{"compound": "cubic Y2O3", "space_group": "Ia-3", "system": "Ca on Y's site next to Hf on Y's site", "method": "HSE06 hybrid DFT", "total magnetic moment in charge state +1 [Bohr magnetons]": 1, "total magnetic moment in charge state 0 [Bohr magnetons]": 0, "total magnetic moment in charge state -1 [Bohr magnetons]": 1}